Simulation summary

RbAu3 (space group P6/mmm), element: Au | DFT-r2SCAN | average Au 4f7/2 screening shift 0.25 eV
LiAu3 (space group Pm-3m), element: Au | DFT-r2SCAN | average Au 4f7/2 screening shift -0.03 eV
CsAu₃ (space group I4₁22, no. 98), element: Au | DFT-r2SCAN | average Au 4f7/2 screening shift 0.30 eV